First-principles data

Ta6WPt [I4/mmm]; HSE06; volume per atom 17.3 Å3/atom